DFT results

1. LuTlTe2 (R-3m): optB88-vdW V/N 34.3 Å³ per atom
2. CsHSe (Pm): DFT-LDA average electron effective mass 0.36 m_e
3. Pd2Ga2Ge (P-3m1): hybrid DFT (HSE06) softest optical mode frequency at q = 0 (negative if unstable) 88.64 cm⁻¹
4. AgLaRu2Ge2 (P4mm): hybrid DFT (HSE06) calculated band gap 0.00 eV
5. MgScIrSn (F-43m): hybrid DFT (HSE06) calculated band gap 1.05 eV
6. PbSiC (Imm2): DFT (PBEsol) (remark: doubtful: the k-mesh, or the interpolation on it, may be too coarse; without LO-TO splitting) ω_max(Γ) 668 cm⁻¹
7. HfTa2NbC4 (P4/mmm): mBEEF mean density of states in a window of roughly ±0.2 eV centred on EF 0.293 states/eV per atom
8. SrAgAsO4 (Cmcm): optB88-vdW V/N 15.7 Å³ per atom